First-principles data

| formula | space group | case | theory | remark | result | expt. |
|---|---|---|---|---|---|---|
| tetragonal HfNi4As2 | P42/mnm | (001) surface plane, 7.5 Å thick | DFT-PBE | - | density of states within about 0.2 eV of the Fermi level 0.837 states/eV per atom | - |
| cubic KNaZn2F6 | Fm-3m | - | PBE0@PBE | - | calculated band gap 6.75 eV | - |
| TaSeS | - | two-dimensional crystal | DFT-PBE | doubtful | work function 5.57 eV | - |
| monoclinic HfS3 | P21/m | two-dimensional crystal, 2 ML | r2SCAN+D3(BJ) | - | electron affinity 4.75 eV | - |
| trigonal ordered HfSe1.5Te0.5 | P3m1 | antimony-for-selenium substitution (site 2 of 3), 1 in every 12 substituted | PBE+D3(BJ) | - | density of states within about 0.4 eV of the Fermi level 0.261 states/eV per atom | - |
| tetragonal ordered Sn0.5Ge0.5O2 | I41md | (110) surface plane, 6.9 Å thick | DFT (LDA) | - | ionization energy 8.36 eV | - |
| KBr | Pm-3m | - | DFT-PBE | - | mean electronic relative permittivity 2.818; long-wavelength refractive index (mean over directions) 1.679; birefringence (extraordinary less ordinary index) 0.000 | KBr (Fm-3m): refractive index = 1.52 (at 10000 nm); KBr (NaCl type, Fm-3m): electronic permittivity = 2.33 |
| rhombohedral WSTe | R3m | two-dimensional crystal, 3 ML | PBE+D3(BJ) | - | cleavage energy 0.86 J/m² | - |
| Fe3Co | - | slab cut parallel to the (010) plane, ~8 Å slab cut parallel to the {110} planes of the cubic parent structure | DFT (LDA) | - | magnetic moment 2.38 μB per atom | - |
| Ti2NbCo8Al | Pmm2 | Ni substituting for Co (site 2 of 4), 1 in 16 | DFT-PBEsol | - | density of states within about 0.4 eV of the Fermi level 1.316 states/eV per atom; net spin moment of the cell 0.015 μB; largest spin moment on one atom 0.002 μB | - |
| rhombohedral CdHgZr2S6 | R32 | - | DFT (LDA) | - | formation energy -1.12 eV per atom | - |
| TiVP2S6 | C2 | - | DFT (LDA) | doubtful: it includes the strain energy of another functional's geometry | formation energy -0.81 eV per atom | - |